When the N_{Si}-Ge_{Si} associate in Si (q = -1, C3v) is calculated with HSE06 at r²SCAN's lattice, the mean N–Si distance over 3 neighbors of the defect N atom in a 64-site cell with one k-point is 1.831 Å.